doubly H-occupied O vacancy in low-density a-InGaZnO₄, ρ = 4.75 g cm⁻³ / DD-PBE0 (remark: a learned potential made the glass; not checked against measurements) / standard deviation among sites of the energy per H to fill the vacancy from gaseous H₂, empty vacancy at q = 0, filled vacancy at q = 0, Fermi level at the conduction band edge: 0.23 eV / standard deviation among sites of the energy per H to fill the vacancy from gaseous H₂, empty vacancy at q = +2, filled vacancy at q = 0, Fermi level at the conduction band edge: 0.38 eV